monoclinic Mg8Sc2Y (C2/m)
functional: r2SCAN meta-GGA
average Y Bader charge: 0.85 e
average Sc Bader charge: 0.84 e
average Mg Bader charge: -0.32 e

trigonal CmSiBO5 (P31)
functional: r2SCAN meta-GGA
average Bader charge of Cm: 2.26 e
average Si Bader charge: 3.31 e
average B Bader charge: 2.44 e
average O Bader charge: -1.60 e

orthorhombic In3Ti3Zr2 (Immm)
functional: r2SCAN meta-GGA
average Zr Bader charge: 0.56 e
average Ti Bader charge: 0.73 e
average In Bader charge: -1.10 e

RhIrIn2 (Fm-3m)
functional: r2SCAN meta-GGA
average Rh Bader charge: -0.57 e
average Ir Bader charge: -1.06 e
average In Bader charge: 0.82 e

orthorhombic PdPt2Sc2Zn (Ibam)
functional: r2SCAN meta-GGA
average Sc Bader charge: 1.69 e
average Pd Bader charge: -0.45 e
average Pt Bader charge: -1.63 e
average Zn Bader charge: 0.33 e

monoclinic C6H10Cl2Cu2N2O2 (C2/c)
functional: r2SCAN+rVV10
average N Bader charge: -1.10 e
average H Bader charge: 0.12 e
average Cu Bader charge: 0.75 e
average C Bader charge: 0.55 e
average O Bader charge: -1.18 e
average Cl Bader charge: -0.69 e

cubic CuPt4Se8 (F-43m)
functional: r2SCAN meta-GGA
average Cu Bader charge: 0.43 e
average Pt Bader charge: 0.19 e
average Se Bader charge: -0.15 e

monoclinic yttrium cyanamide (C2/m)
functional: r2SCAN meta-GGA
average Y Bader charge: 2.24 e
average C Bader charge: 1.79 e
average N Bader charge: -1.64 e

C15H12Cl2O2 (P-1)
functional: r2SCAN+rVV10
average C Bader charge: 0.11 e
average H Bader charge: 0.11 e
average O Bader charge: -1.24 e
average Cl Bader charge: -0.26 e

rhombohedral Br6KNa2Sc (R3)
functional: r2SCAN+rVV10
average K Bader charge: 0.84 e
average Na Bader charge: 0.88 e
average Sc Bader charge: 1.95 e
average Br Bader charge: -0.76 e

tetragonal Ga8Ni4Sr (I4/mmm)
functional: r2SCAN meta-GGA
average Sr Bader charge: 1.25 e
average Ni Bader charge: -0.39 e
average Ga Bader charge: 0.04 e

triclinic C24H20I8N2 (P-1)
functional: r2SCAN+rVV10
average C Bader charge: 0.08 e
average H Bader charge: 0.09 e
average N Bader charge: -1.33 e
average I Bader charge: -0.14 e